Relaxed structures from a DFT study of Ni(CH2CHCH2)2 adsorbed on Ni-terminated δ-Ni2Si(100) (axes b < a < c) precovered with 6.7 CH3 per nm²

They can include metastable forms and reference structures, such as a clean host or a free molecule. Learned potentials proposed many of the starting structures, and made any amorphous part.

A slab (C13H31Ni49Si24), relaxed in rev-vdW-DF2 with the first 32 atoms held:
117
Lattice="10.2355 0 0 -0.551 10.2207 0 0 0 27.5" pbc="T T F"
Ni 0.311 1.679 6
Ni 7.85 4.234 6
Ni 5.154 6.789 6
Ni 2.457 9.344 6
Ni 4.737 0.949 6.646
Ni 2.041 3.504 6.646
Ni 9.58 6.059 6.646
Ni 6.883 8.614 6.646
Si 9.008 0.055 6.872
Si 6.311 2.61 6.872
Si 3.615 5.165 6.872
Si 0.918 7.72 6.872
Si 2.542 1.332 7.232
Si -0.155 3.887 7.232
Si 7.384 6.443 7.232
Si 4.687 8.998 7.232
Ni 8.507 2.226 7.459
Ni 5.81 4.782 7.459
Ni 3.114 7.337 7.459
Ni 0.417 9.892 7.459
Ni 6.777 0.401 8.104
Ni 4.081 2.956 8.104
Ni 1.384 5.511 8.104
Ni 8.923 8.067 8.104
Ni 0.762 2.154 8.508
Ni 8.3 4.709 8.508
Ni 5.604 7.264 8.508
Ni 2.907 9.819 8.508
Ni 9.268 0.329 9.154
Ni 6.571 2.884 9.154
Ni 3.874 5.439 9.154
Ni 1.178 7.994 9.154
Si 4.984 1.216 9.344
Si 7.136 8.874 9.345
Si 2.293 3.771 9.371
Si 9.832 6.324 9.366
Si 8.744 2.476 9.784
Si 6.046 5.034 9.781
Si 3.343 7.579 9.792
Si 0.658 10.142 9.778
Ni 4.926 9.25 9.942
Ni 2.782 1.589 9.977
Ni 0.082 4.137 9.968
Ni 7.625 6.693 9.977
Ni 7.196 0.842 10.543
Ni 4.497 3.408 10.561
Ni 1.799 5.946 10.606
Ni 9.345 8.505 10.555
Ni 0.383 1.741 10.975
Ni 7.904 4.299 10.984
Ni 5.223 6.861 10.98
Ni 2.527 9.425 10.979
Ni 4.733 0.927 11.598
Ni 2.017 3.469 11.637
Ni 9.543 6.027 11.628
Ni 6.855 8.6 11.6
Si 6.274 2.564 12.076
Si 3.555 5.105 12.112
Si 0.86 7.657 12.084
Si 8.408 10.219 12.069
Ni 8.521 2.223 12.204
Ni 5.784 4.768 12.216
Ni 3.115 7.343 12.213
Ni 0.401 9.866 12.206
Si 4.722 9.04 12.338
Si 2.555 1.336 12.406
Si -0.115 3.922 12.378
Si 7.386 6.458 12.409
Ni 4.112 2.927 12.945
Ni 8.907 8.091 12.942
Ni 6.857 0.478 12.964
Ni 1.439 5.57 13.024
C 4.07 8.387 14.035
C 1.812 0.582 14.053
H 8.732 2.303 14.066
C 9.426 3.191 14.052
H 5.862 4.903 14.085
C 6.653 5.708 14.061
H 3.281 7.574 14.053
H 0.478 9.989 14.069
H 2.653 0.18 14.631
H 1.36 1.42 14.599
H 0.054 2.862 14.648
H 8.883 3.976 14.593
H 7.499 5.298 14.628
H 6.217 6.548 14.615
H 4.922 7.982 14.596
H 3.634 9.234 14.581
C 4.216 2.498 14.843
C 7.08 0.661 14.894
H -0.166 5.602 14.856
C 8.588 8.124 14.866
H 4.497 1.45 15.008
H 1.838 4.05 15.049
C 0.831 5.989 15.043
H 0.921 7.078 15.115
H 7.556 8.432 15.077
H 8.114 0.445 15.197
H 6.805 1.674 15.22
C 1.977 5.125 15.193
H 3.256 2.694 15.344
H 4.998 3.14 15.281
H 8.767 7.138 15.315
H 9.275 8.857 15.324
H 5.856 10.153 15.375
H 3.421 6.597 15.942
C 3.09 5.555 15.981
H 3.87 4.833 16.219
Ni 1.4 5.675 17.004
H 9.041 6.319 17.768
H 9.656 4.587 18.005
C 9.874 5.661 18.024
C 0.718 6.165 18.775
C 1.916 5.411 18.903
H 1.875 4.322 19.008
H 0.741 7.236 19.004
H 2.801 5.884 19.329

A slab (C13H31Ni49Si24), relaxed in rev-vdW-DF2 with the first 32 atoms held:
117
Lattice="10.2355 0 0 -0.551 10.2207 0 0 0 27.5" pbc="T T F"
Ni 0.311 1.679 6
Ni 7.85 4.234 6
Ni 5.154 6.789 6
Ni 2.457 9.344 6
Ni 4.737 0.949 6.646
Ni 2.041 3.504 6.646
Ni 9.58 6.059 6.646
Ni 6.883 8.614 6.646
Si 9.008 0.055 6.872
Si 6.311 2.61 6.872
Si 3.615 5.165 6.872
Si 0.918 7.72 6.872
Si 2.542 1.332 7.232
Si -0.155 3.887 7.232
Si 7.384 6.443 7.232
Si 4.687 8.998 7.232
Ni 8.507 2.226 7.459
Ni 5.81 4.782 7.459
Ni 3.114 7.337 7.459
Ni 0.417 9.892 7.459
Ni 6.777 0.401 8.104
Ni 4.081 2.956 8.104
Ni 1.384 5.511 8.104
Ni 8.923 8.067 8.104
Ni 0.762 2.154 8.508
Ni 8.3 4.709 8.508
Ni 5.604 7.264 8.508
Ni 2.907 9.819 8.508
Ni 9.268 0.329 9.154
Ni 6.571 2.884 9.154
Ni 3.874 5.439 9.154
Ni 1.178 7.994 9.154
Si 4.991 1.208 9.324
Si 2.277 3.766 9.312
Si 9.831 6.308 9.307
Si 7.126 8.883 9.329
Si 8.749 2.483 9.786
Si 6.044 5.031 9.775
Si 3.372 7.612 9.769
Si 0.651 10.136 9.776
Ni 2.787 1.586 9.928
Ni 7.631 6.702 9.92
Ni 0.07 4.122 10.007
Ni 4.928 9.256 9.989
Ni 4.5 3.386 10.526
Ni 1.812 5.966 10.503
Ni 9.335 8.503 10.534
Ni 7.2 0.855 10.587
Ni 0.41 1.679 11.036
Ni 7.846 4.341 11.038
Ni 5.272 6.837 11.009
Ni 2.482 9.453 11.03
Ni 9.569 6.057 11.547
Ni 4.721 0.977 11.586
Ni 2.037 3.473 11.554
Ni 6.903 8.6 11.589
Si 3.558 5.132 11.924
Si 8.987 0.029 12.017
Si 0.911 7.679 11.957
Si 6.286 2.6 12.051
Ni 8.523 2.247 12.182
Ni 3.138 7.338 12.154
Ni 5.763 4.792 12.347
Si 7.421 6.447 12.343
Si 2.55 1.354 12.36
Si -0.096 3.94 12.409
Si 4.725 9.069 12.364
Ni 0.409 9.865 12.375
Ni 1.425 5.553 12.886
Ni 6.814 0.479 12.992
Ni 4.16 3.086 12.981
Ni 9.072 8.136 12.991
H 8.611 2.389 14.04
C 9.438 3.156 14.05
H 3.334 7.368 13.974
C 4.016 8.275 14.009
H 5.487 5.393 14.239
C 2.859 1.657 14.275
C 7.728 6.653 14.267
C 4.96 4.421 14.362
C -0.004 9.029 14.44
H 0.707 9.882 14.357
H 3.667 2.369 14.614
H 0.044 2.682 14.575
H 8.536 7.344 14.63
H 4.867 7.928 14.615
H 3.434 9.026 14.56
H 3.154 0.696 14.72
H 9.042 3.986 14.651
H 8.018 5.666 14.655
H 6.804 9.05 14.708
H 1.937 2.021 14.751
H 4.008 4.69 14.845
C 1.321 5.465 14.835
H 6.806 6.983 14.768
H 0.574 8.193 14.86
C 6.893 10.11 14.928
H 8.454 0.307 14.968
H 5.58 3.804 15.021
H 5.308 0.243 15.182
C 6.295 0.704 15.244
H 1.593 4.465 15.209
H 0.31 5.711 15.197
H 9.474 9.36 15.167
H 2.03 6.2 15.254
H 7.302 2.508 16.001
C 6.444 1.835 16.109
H 5.541 2.304 16.503
Ni 7.204 0.226 16.953
H 8.172 8.154 17.435
C 7.32 8.721 17.815
H 6.377 8.168 17.882
C 7.542 9.87 18.6
H 9.122 0.007 18.725
C 7.021 0.53 18.905
H 6.022 0.132 19.117
H 7.239 1.497 19.359

A slab (C13H31Ni49Si24), relaxed in rev-vdW-DF2 with the first 32 atoms held:
117
Lattice="10.2355 0 0 -0.551 10.2207 0 0 0 27.5" pbc="T T F"
Ni 0.311 1.679 6
Ni 7.85 4.234 6
Ni 5.154 6.789 6
Ni 2.457 9.344 6
Ni 4.737 0.949 6.646
Ni 2.041 3.504 6.646
Ni 9.58 6.059 6.646
Ni 6.883 8.614 6.646
Si 9.008 0.055 6.872
Si 6.311 2.61 6.872
Si 3.615 5.165 6.872
Si 0.918 7.72 6.872
Si 2.542 1.332 7.232
Si -0.155 3.887 7.232
Si 7.384 6.443 7.232
Si 4.687 8.998 7.232
Ni 8.507 2.226 7.459
Ni 5.81 4.782 7.459
Ni 3.114 7.337 7.459
Ni 0.417 9.892 7.459
Ni 6.777 0.401 8.104
Ni 4.081 2.956 8.104
Ni 1.384 5.511 8.104
Ni 8.923 8.067 8.104
Ni 0.762 2.154 8.508
Ni 8.3 4.709 8.508
Ni 5.604 7.264 8.508
Ni 2.907 9.819 8.508
Ni 9.268 0.329 9.154
Ni 6.571 2.884 9.154
Ni 3.874 5.439 9.154
Ni 1.178 7.994 9.154
Si 4.978 1.215 9.309
Si 7.14 8.866 9.328
Si 2.299 3.774 9.355
Si 9.824 6.338 9.405
Si 8.773 2.487 9.684
Si 6.07 5.021 9.779
Si 3.327 7.592 9.793
Si 0.653 10.156 9.757
Ni 0.095 4.151 9.943
Ni 4.938 9.269 9.934
Ni 2.774 1.591 9.98
Ni 7.602 6.665 10.023
Ni 7.226 0.897 10.54
Ni 4.52 3.393 10.532
Ni 9.312 8.465 10.539
Ni 1.75 5.971 10.621
Ni 5.213 6.914 10.952
Ni 2.584 9.454 11.004
Ni 0.232 1.788 11.096
Ni 7.987 4.082 11.108
Ni 4.796 1.023 11.564
Ni 2.057 3.434 11.611
Ni 6.862 8.723 11.581
Ni 9.495 6.052 11.672
Si 3.571 5.102 11.978
Ni 0.417 9.881 12.032
Si 8.969 0.191 12.069
Si 6.437 2.591 12.13
Ni 5.85 4.828 12.12
Ni 3.086 7.305 12.211
Si 0.829 7.667 12.226
Si -0.128 3.89 12.277
Si 4.689 9.079 12.333
Si 2.64 1.294 12.406
Si 7.357 6.642 12.393
Ni 6.821 0.517 12.96
Ni 4.245 3.088 12.967
Ni 8.905 8.221 12.982
Ni 1.358 5.478 13.054
Ni 8.711 2.389 13.201
H 5.875 5.019 13.945
C 6.429 5.994 13.951
H 3.487 7.395 14.041
C 4.012 8.388 14.011
H 5.691 6.744 14.238
H -0.03 0.643 14.308
C 2.545 0.855 14.28
H 8.537 4.611 14.439
H 1.546 10.076 14.399
H 1.685 3.427 14.536
H 3.327 9.11 14.459
Ni 0.552 7.397 14.557
H 3.554 0.851 14.71
C 9.636 1.492 14.697
H 7.108 3.551 14.72
C 8.201 3.599 14.685
H 7.166 5.856 14.749
H 4.879 8.268 14.676
H 1.938 1.572 14.841
C 1.237 4.389 14.76
H 3.129 5.42 14.777
C 8.198 8.418 14.843
C 6.411 0.558 14.863
C 4.445 3.345 14.9
H 7.202 7.986 14.92
H 8.171 9.506 14.873
H 5.328 0.553 15.039
C 2.076 5.483 15.06
H 0.075 2.197 15.192
H 5.189 2.618 15.247
H 0.256 4.362 15.238
H 4.754 4.339 15.252
H 6.288 9.869 15.309
H 8.883 1.159 15.42
H 6.846 1.438 15.351
H 3.481 3.108 15.371
H 8.602 3.302 15.66
C 9.184 7.855 15.727
C 1.689 6.548 15.934
H 0.126 9.648 15.851
C 0.074 8.595 16.135
H 8.968 6.888 16.206
H 2.487 7.218 16.272
H 0.993 6.27 16.735
H 0.61 8.341 17.047

A slab (C13H31Ni49Si24), relaxed in rev-vdW-DF2 with the first 32 atoms held:
117
Lattice="10.2355 0 0 -0.551 10.2207 0 0 0 27.5" pbc="T T F"
Ni 0.311 1.679 6
Ni 7.85 4.234 6
Ni 5.154 6.789 6
Ni 2.457 9.344 6
Ni 4.737 0.949 6.646
Ni 2.041 3.504 6.646
Ni 9.58 6.059 6.646
Ni 6.883 8.614 6.646
Si 9.008 0.055 6.872
Si 6.311 2.61 6.872
Si 3.615 5.165 6.872
Si 0.918 7.72 6.872
Si 2.542 1.332 7.232
Si -0.155 3.887 7.232
Si 7.384 6.443 7.232
Si 4.687 8.998 7.232
Ni 8.507 2.226 7.459
Ni 5.81 4.782 7.459
Ni 3.114 7.337 7.459
Ni 0.417 9.892 7.459
Ni 6.777 0.401 8.104
Ni 4.081 2.956 8.104
Ni 1.384 5.511 8.104
Ni 8.923 8.067 8.104
Ni 0.762 2.154 8.508
Ni 8.3 4.709 8.508
Ni 5.604 7.264 8.508
Ni 2.907 9.819 8.508
Ni 9.268 0.329 9.154
Ni 6.571 2.884 9.154
Ni 3.874 5.439 9.154
Ni 1.178 7.994 9.154
Si 4.991 1.203 9.336
Si 2.28 3.771 9.336
Si 9.832 6.324 9.351
Si 7.133 8.881 9.351
Si 6.054 5.039 9.737
Si 8.746 2.491 9.789
Si 3.365 7.59 9.789
Si 0.646 10.134 9.791
Ni 2.779 1.583 9.929
Ni 0.076 4.136 9.996
Ni 7.632 6.705 9.955
Ni 4.922 9.242 9.996
Ni 7.214 0.841 10.543
Ni 4.505 3.404 10.527
Ni 1.799 5.972 10.542
Ni 9.348 8.516 10.574
Ni 0.402 1.745 10.98
Ni 7.812 4.316 11.042
Ni 5.237 6.756 11.043
Ni 2.518 9.439 10.98
Ni 4.719 0.954 11.595
Ni 2.047 3.485 11.594
Ni 9.555 6.007 11.59
Ni 6.83 8.588 11.589
Si 6.295 2.582 11.996
Si 3.588 5.147 11.996
Si 0.849 7.644 12.104
Si 8.383 10.203 12.106
Ni 8.526 2.213 12.187
Ni 3.098 7.356 12.186
Ni 0.393 9.867 12.244
Si 2.583 1.373 12.339
Si -0.097 3.901 12.411
Si 7.359 6.417 12.366
Si 4.696 9.058 12.413
Ni 5.781 4.751 12.473
Ni 6.785 0.458 12.941
Ni 4.16 3.039 12.934
Ni 1.441 5.521 12.937
Ni 8.903 8.049 12.91
C 1.905 0.686 14.012
H 0.568 10.08 14.04
H 8.61 2.347 14.058
C 9.353 3.196 14.05
H 3.215 7.456 14.057
C 4.019 8.247 14.052
C 7.778 6.873 14.274
C 5.196 4.133 14.369
H 8.839 4.035 14.538
H 2.741 0.281 14.599
H 1.434 1.513 14.557
H 8.517 7.692 14.602
H 4.88 7.789 14.557
H -0.051 2.85 14.68
H 4.445 3.34 14.719
H 6.832 7.177 14.741
H 3.616 9.064 14.666
H 6.147 3.824 14.827
H 4.834 5.066 14.826
H 8.159 5.961 14.754
C 6.606 0.442 14.885
C 1.45 5.331 14.879
H 5.569 0.664 15.182
H 1.706 4.303 15.179
H 7.267 1.213 15.313
H 0.463 5.595 15.291
H 2.206 6.016 15.296
H 6.347 9.679 15.287
H 0.608 8.378 15.525
H 9.191 10.205 15.86
H 2.499 2.037 16.498
C 0.27 8.615 16.543
C 9.616 9.701 16.732
H 4.224 0.187 17.302
H 1.802 7.365 17.428
C 2.008 1.86 17.461
Ni 1.224 10.073 17.458
C 1.003 8.08 17.626
H 9.012 9.773 17.644
H 1.2 2.553 17.704
C 3.616 0.167 18.214
C 2.719 1.22 18.503
H 0.559 8.023 18.627
H 3.473 9.791 19.031
H 2.36 1.336 19.533

A slab (C13H31Ni49Si24), relaxed in rev-vdW-DF2 with the first 32 atoms held:
117
Lattice="10.2355 0 0 -0.551 10.2207 0 0 0 27.5" pbc="T T F"
Ni 0.311 1.679 6
Ni 7.85 4.234 6
Ni 5.154 6.789 6
Ni 2.457 9.344 6
Ni 4.737 0.949 6.646
Ni 2.041 3.504 6.646
Ni 9.58 6.059 6.646
Ni 6.883 8.614 6.646
Si 9.008 0.055 6.872
Si 6.311 2.61 6.872
Si 3.615 5.165 6.872
Si 0.918 7.72 6.872
Si 2.542 1.332 7.232
Si -0.155 3.887 7.232
Si 7.384 6.443 7.232
Si 4.687 8.998 7.232
Ni 8.507 2.226 7.459
Ni 5.81 4.782 7.459
Ni 3.114 7.337 7.459
Ni 0.417 9.892 7.459
Ni 6.777 0.401 8.104
Ni 4.081 2.956 8.104
Ni 1.384 5.511 8.104
Ni 8.923 8.067 8.104
Ni 0.762 2.154 8.508
Ni 8.3 4.709 8.508
Ni 5.604 7.264 8.508
Ni 2.907 9.819 8.508
Ni 9.268 0.329 9.154
Ni 6.571 2.884 9.154
Ni 3.874 5.439 9.154
Ni 1.178 7.994 9.154
Si 2.282 3.754 9.318
Si 9.817 6.332 9.316
Si 5.002 1.201 9.382
Si 7.139 8.877 9.463
Si 8.73 2.469 9.794
Si 6.06 5.026 9.78
Si 3.381 7.609 9.752
Si 0.645 10.149 9.759
Ni 0.073 4.158 9.946
Ni 2.785 1.57 9.971
Ni 7.633 6.693 9.999
Ni 4.943 9.251 10.035
Ni 1.797 5.983 10.492
Ni 7.232 0.8 10.632
Ni 4.506 3.368 10.552
Ni 9.298 8.539 10.575
Ni 0.393 1.819 10.926
Ni 5.251 6.84 10.977
Ni 2.54 9.438 10.976
Ni 7.895 4.291 11.051
Ni 2.03 3.49 11.569
Ni 9.602 6.065 11.574
Ni 4.747 0.965 11.665
Si 3.559 5.136 11.839
Ni 6.883 8.496 11.797
Si 0.916 7.732 11.922
Si 6.328 2.594 12.033
Ni 3.126 7.336 12.136
Ni 0.384 9.982 12.081
Ni 8.566 2.15 12.224
Ni 5.755 4.775 12.253
Si 2.649 1.449 12.397
Si -0.113 3.93 12.359
Si 4.719 9.045 12.426
Si 8.347 10.12 12.35
Si 7.517 6.328 12.482
Ni 1.44 5.55 12.862
Ni 6.824 0.488 13.136
Ni 4.155 3.112 13.128
Ni 9.135 8.085 13.059
H 0.306 10.219 13.829
C 1.789 0.621 13.906
H 5.288 5.73 13.875
H 3.252 7.284 13.944
H 9.135 2.098 14.046
C 9.617 3.107 14.036
C 3.971 8.16 14.005
C 4.843 4.762 14.211
H 2.516 0.006 14.448
C 7.634 5.894 14.377
H 0.349 2.95 14.53
H 7.347 4.844 14.51
H 4.837 7.753 14.544
H 1.452 1.439 14.551
H 6.124 2.541 14.631
H 9.003 3.78 14.64
H 3.87 5.06 14.616
H 0.982 8.364 14.6
H 3.442 8.889 14.633
Ni 7.624 9.224 14.719
H 5.098 0.285 14.844
C 6.741 1.67 14.83
C 1.429 5.342 14.798
H 8.652 6.018 14.754
C -0.06 8.085 14.778
C 3.696 2.498 14.977
H 5.479 4.381 15.016
H 6.949 6.525 14.961
H -0.137 7.034 15.048
C 6.146 0.426 15.102
H 3.722 1.416 15.121
H 1.979 4.439 15.082
H 2.677 2.844 15.196
H 0.415 5.257 15.216
H 7.704 1.873 15.305
H 1.923 6.217 15.252
C 9.426 8.956 15.641
H 4.367 2.952 15.716
H -0.443 9.976 15.815
C 6.212 9.713 16.017
H 5.608 8.847 16.314
C 8.377 8.475 16.447
H 8.199 7.399 16.5
H 6.655 10.207 16.887
H 8.109 9.022 17.348

A slab (C13H31Ni49Si24), relaxed in rev-vdW-DF2 with the first 32 atoms held:
117
Lattice="10.2355 0 0 -0.551 10.2207 0 0 0 27.5" pbc="T T F"
Ni 0.311 1.679 6
Ni 7.85 4.234 6
Ni 5.154 6.789 6
Ni 2.457 9.344 6
Ni 4.737 0.949 6.646
Ni 2.041 3.504 6.646
Ni 9.58 6.059 6.646
Ni 6.883 8.614 6.646
Si 9.008 0.055 6.872
Si 6.311 2.61 6.872
Si 3.615 5.165 6.872
Si 0.918 7.72 6.872
Si 2.542 1.332 7.232
Si -0.155 3.887 7.232
Si 7.384 6.443 7.232
Si 4.687 8.998 7.232
Ni 8.507 2.226 7.459
Ni 5.81 4.782 7.459
Ni 3.114 7.337 7.459
Ni 0.417 9.892 7.459
Ni 6.777 0.401 8.104
Ni 4.081 2.956 8.104
Ni 1.384 5.511 8.104
Ni 8.923 8.067 8.104
Ni 0.762 2.154 8.508
Ni 8.3 4.709 8.508
Ni 5.604 7.264 8.508
Ni 2.907 9.819 8.508
Ni 9.268 0.329 9.154
Ni 6.571 2.884 9.154
Ni 3.874 5.439 9.154
Ni 1.178 7.994 9.154
Si 4.991 1.202 9.337
Si 2.281 3.77 9.336
Si 9.833 6.324 9.352
Si 7.134 8.881 9.352
Si 6.054 5.039 9.736
Si 8.746 2.491 9.788
Si 3.365 7.59 9.789
Si 0.646 10.134 9.791
Ni 2.78 1.583 9.929
Ni 0.077 4.136 9.996
Ni 7.633 6.705 9.956
Ni 4.923 9.242 9.997
Ni 7.214 0.841 10.542
Ni 4.505 3.403 10.527
Ni 1.799 5.973 10.541
Ni 9.348 8.516 10.574
Ni 0.402 1.745 10.98
Ni 7.813 4.316 11.041
Ni 5.238 6.756 11.043
Ni 2.517 9.438 10.98
Ni 4.72 0.952 11.596
Ni 2.049 3.483 11.594
Ni 9.557 6.006 11.591
Ni 6.832 8.588 11.59
Si 6.295 2.582 11.996
Si 3.591 5.146 11.993
Si 0.85 7.644 12.105
Si 8.384 10.203 12.105
Ni 8.526 2.213 12.186
Ni 3.099 7.355 12.186
Ni 0.394 9.868 12.244
Si 2.585 1.371 12.341
Si -0.096 3.9 12.41
Si 7.362 6.417 12.368
Si 4.697 9.057 12.413
Ni 5.783 4.751 12.473
Ni 6.788 0.456 12.94
Ni 4.163 3.038 12.933
Ni 1.444 5.516 12.936
Ni 8.906 8.049 12.912
C 1.905 0.686 14.013
C 9.352 3.195 14.049
H 0.56 10.087 14.042
H 8.606 2.349 14.057
H 3.214 7.457 14.058
C 4.021 8.246 14.053
C 7.783 6.875 14.277
C 5.198 4.134 14.369
H 8.842 4.036 14.538
H 2.739 0.271 14.597
H 1.444 1.516 14.564
H 8.526 7.692 14.604
H 4.881 7.784 14.557
H -0.053 2.846 14.677
H 4.445 3.342 14.718
H 6.838 7.181 14.745
H 3.621 9.063 14.669
H 6.148 3.823 14.827
H 4.838 5.067 14.825
H 8.162 5.962 14.756
C 6.623 0.432 14.884
C 1.477 5.294 14.873
H 5.591 0.674 15.184
H 1.714 4.258 15.159
H 7.301 1.188 15.314
H 0.502 5.577 15.301
H 2.256 5.957 15.286
H 6.346 9.662 15.282
H 0.715 8.339 15.526
H 9.326 10.168 15.972
H 2.693 1.956 16.486
C 0.427 8.56 16.563
C -0.446 9.646 16.812
H 4.432 0.087 17.228
H 1.992 7.289 17.357
C 2.235 1.781 17.466
Ni 1.432 9.996 17.459
C 1.206 8.004 17.602
H 1.444 2.481 17.74
H 9.234 9.707 17.755
C 3.85 0.067 18.157
C 2.974 1.128 18.48
H 0.807 7.929 18.62
H 3.726 9.682 18.957
H 2.651 1.241 19.521

A slab (C13H31Ni49Si24), relaxed in rev-vdW-DF2 with the first 32 atoms held:
117
Lattice="10.2355 0 0 -0.551 10.2207 0 0 0 27.5" pbc="T T F"
Ni 0.311 1.679 6
Ni 7.85 4.234 6
Ni 5.154 6.789 6
Ni 2.457 9.344 6
Ni 4.737 0.949 6.646
Ni 2.041 3.504 6.646
Ni 9.58 6.059 6.646
Ni 6.883 8.614 6.646
Si 9.008 0.055 6.872
Si 6.311 2.61 6.872
Si 3.615 5.165 6.872
Si 0.918 7.72 6.872
Si 2.542 1.332 7.232
Si -0.155 3.887 7.232
Si 7.384 6.443 7.232
Si 4.687 8.998 7.232
Ni 8.507 2.226 7.459
Ni 5.81 4.782 7.459
Ni 3.114 7.337 7.459
Ni 0.417 9.892 7.459
Ni 6.777 0.401 8.104
Ni 4.081 2.956 8.104
Ni 1.384 5.511 8.104
Ni 8.923 8.067 8.104
Ni 0.762 2.154 8.508
Ni 8.3 4.709 8.508
Ni 5.604 7.264 8.508
Ni 2.907 9.819 8.508
Ni 9.268 0.329 9.154
Ni 6.571 2.884 9.154
Ni 3.874 5.439 9.154
Ni 1.178 7.994 9.154
Si 4.975 1.218 9.285
Si 2.303 3.763 9.305
Si 9.816 6.335 9.325
Si 7.126 8.863 9.267
Si 8.783 2.487 9.691
Si 3.35 7.609 9.75
Si 6.061 5.05 9.763
Si 0.659 10.165 9.8
Ni 0.108 4.156 9.881
Ni 4.936 9.277 9.932
Ni 2.783 1.591 9.974
Ni 7.61 6.685 10.003
Ni 7.232 0.907 10.532
Ni 4.518 3.404 10.581
Ni 1.835 5.961 10.561
Ni 9.333 8.527 10.583
Ni 7.971 4.152 11.018
Ni 5.147 6.93 11.035
Ni 2.521 9.39 11.043
Ni 0.284 1.774 11.114
Ni 4.749 0.998 11.52
Ni 6.874 8.707 11.504
Ni 2.093 3.527 11.559
Ni 9.525 6.128 11.584
Si 8.962 0.151 11.945
Si 3.618 5.19 11.934
Si 0.918 7.702 11.883
Si 6.342 2.603 11.976
Si -0.203 3.946 12.146
Ni 5.871 4.825 12.108
Si 4.671 9.007 12.301
Ni 0.372 9.888 12.262
Si 2.56 1.357 12.374
Si 7.413 6.687 12.356
Ni 3.048 7.299 12.472
Ni 8.562 2.287 12.788
Ni 6.835 0.516 12.905
Ni 1.179 5.517 13.016
Ni 4.149 3.125 13.07
Ni 8.787 8.469 13.209
Ni 0.979 2.807 13.687
H 6.45 4.666 13.828
C 6.825 5.719 13.91
H 0.956 9.751 13.887
H 2.788 9.936 13.998
C 3.21 0.791 14.142
C 5.264 9.229 14.16
H 9.352 6.525 14.295
C 0.082 9.151 14.277
H 5.443 8.18 14.409
H 6.257 9.662 14.399
H 4.179 1.2 14.459
H 2.341 5.021 14.463
H 7.744 5.586 14.495
C -0.072 5.837 14.5
H 6.099 6.288 14.502
C 3.055 7.303 14.464
C 7.696 1.605 14.643
H 4.627 4.961 14.731
H 0.571 8.269 14.702
C 8.672 2.635 14.833
H 4.011 6.883 14.81
H 2.988 8.343 14.804
H 2.462 0.963 14.928
H 6.667 1.896 14.88
C 4.565 3.898 14.949
C 2.074 4.041 14.904
H 9.766 4.89 14.871
H 4.535 9.641 14.859
H 8.304 3.656 14.965
H 2.256 6.767 14.977
H 8.011 0.661 15.09
C 8.084 8.271 15.088
H -0.318 9.774 15.084
H 7.14 7.734 15.176
C 10.022 2.363 15.261
C 3.311 3.391 15.253
H 0.568 6.287 15.275
H -0.012 1.3 15.448
H 5.449 3.454 15.415
H 7.952 9.274 15.517
H 8.83 7.762 15.713
H 1.404 4.204 15.752
H 3.249 2.496 15.874
H 0.119 2.989 16.095
